Fe4 Sn1 W2 Zn1 [R-3m], antiferromagnetic order between adjacent (10-10) planes; r²SCAN (remark: doubtful: it includes the strain energy of another functional's geometry); energy relative to the ferromagnetically initialized state: -57.03 meV per Fe atom
ordered CsCl0.5Br0.5 [R-3m]; GGA-PBE; lowest zone-center optical phonon frequency (negative if imaginary): 41.85 cm-1; ⟨ε∞⟩: 2.440
YTlNi6O8 [Pm-3]; PBE+U; unit cell dimension a: 5.678 angstrom
CsRbSn2Cl6 [P4/mmm]; LDA; mean atomic volume: 32.0 A^3/atom
ordered LiTa0.5Nb0.5O3 [R3]; GGA-PBE; computed band gap: 3.51 eV
InGa2As3 [P63mc]; r²SCAN; mean atomic volume: 24.7 A^3/atom
ordered Mo0.5W0.5S2 [C2/m], -1% isotropic strain within the (100) plane; PBE+D3(BJ); first-shell S bond distance (max.): 2.399 angstrom; out-of-plane strain ε⊥ for the (100) orientation: 0.345 %
Zr2Ge2SO [P4mm]; GGA-PBE; heat of formation: -1.25 eV atom⁻¹
fluorite-type CoSi2 [Fm-3m]; r²SCAN; DOS within ~0.2 eV of EF: 0.321 states/eV per atom; average band velocity magnitude at EF: 7.911 10⁵ m/s
Zn2SSe [P3m1]; PBEsol0; computed smallest direct gap: 2.996 eV
face-centered cubic Ru; GGA-PBE; bulk modulus B0: 312 GPa; vs experiment: Ru (P63/mmc): bulk modulus 316 GPa
Ag2 Ni1 Pd1 [Pmmm], antiferromagnetic order between adjacent (001) planes; GGA-PBE; mean atomic volume: 15.4 A^3/atom
As3 La1 Sb2 [P-6m2]; LDA; mean atomic volume: 25.3 A^3/atom
Co2 Fe3 Pd2 [R3m]; EAM (force field); mean atomic volume: 12.5 A^3/atom
Cu2GaAlO4 [P-3m1], +3% biaxial strain in the (0001) plane; GGA-PBE; lowest zone-center optical phonon frequency (negative if imaginary): 61.16 cm-1
ordered Ba0.5Sr0.5ZrO3 [Amm2]; SevenNet-l3i5+D3(BJ) (machine-learned potential); heat of formation: -3.30 eV atom⁻¹
O8 Sc1 Ta2 Y1 [P2], uniaxial strain ε = -0.75% along [100]; LDA; mean atomic volume: 11.7 A^3/atom
Au2 O4 Sr1 [I4_1/a]; GGA-PBE; CBM effective mass: 2.31 mₑ
rhombohedral Bi2Se3, +2% isotropic strain within the (0001) plane; PBE+D3(BJ); out-of-plane strain ε⊥ for the (0001) orientation: -2.256 %
O12 Rb1 Sb3 Sn2 [R-3]; LDA; computed band gap: 1.74 eV
Cl2 Cu1 F2 In1 [P4mm]; r²SCAN+rVV10; computed band gap: 0.00 eV
Ca3AsBi [Pm-3m]; LDA+SOC; mean atomic volume: 31.3 A^3/atom
BaFe2P2O8 [P-1], +2.4% uniaxial strain along [010]; GGA-PBE; mean atomic volume: 12.7 A^3/atom
Mg1 Nb2 O9 Sr3 [P-3m1], uniaxial strain ε = +1% along [11-20]; RPBE; CBM effective mass: 0.70 mₑ